Sc4O (I4_1/amd) by r2SCAN+rVV10 → hyperbolic window width ΔE 0.00 eV, chroma C* 6, L* colour parameter 75, red–green coordinate a* 1, b* color value (+ yellow, − blue) 6, minimum ħω_p over polarizations 1.62 eV
Ti4MnBi2 (I4/mcm) by r2SCAN+rVV10 → hyperbolic window width ΔE 0.00 eV, chroma C* 2, L* colour parameter 77, red–green coordinate a* 2, b* color value (+ yellow, − blue) 1, minimum ħω_p over polarizations 1.09 eV
ZrFe3Ge2 (P63/mmc) by r2SCAN meta-GGA → hyperbolic window width ΔE 0.00 eV, chroma C* 7, L* colour parameter 78, red–green coordinate a* 2, b* color value (+ yellow, − blue) 7, minimum ħω_p over polarizations 2.91 eV
Pd3Ag5 (R-3m) by r2SCAN meta-GGA → hyperbolic window width ΔE 0.00 eV, chroma C* 2, L* colour parameter 81, red–green coordinate a* 1, b* color value (+ yellow, − blue) 2, minimum ħω_p over polarizations 6.43 eV
SmRhSn (P-62m) by r2SCAN meta-GGA → hyperbolic window width ΔE 0.00 eV, chroma C* 5, L* colour parameter 76, red–green coordinate a* -4, b* color value (+ yellow, − blue) 3, minimum ħω_p over polarizations 2.73 eV
Zr21S8 (I4/m) by r2SCAN meta-GGA → hyperbolic window width ΔE 0.00 eV, chroma C* 3, L* colour parameter 76, red–green coordinate a* 1, b* color value (+ yellow, − blue) 3, minimum ħω_p over polarizations 1.26 eV
YPb2 (Cmcm) by r2SCAN meta-GGA → hyperbolic window width ΔE 0.00 eV, chroma C* 2, L* colour parameter 81, red–green coordinate a* 1, b* color value (+ yellow, − blue) 2, minimum ħω_p over polarizations 4.40 eV
ScCrC2 (Pmmn) by r2SCAN meta-GGA → hyperbolic window width ΔE 0.00 eV, chroma C* 8, L* colour parameter 70, red–green coordinate a* 7, b* color value (+ yellow, − blue) -3.1, minimum ħω_p over polarizations 1.91 eV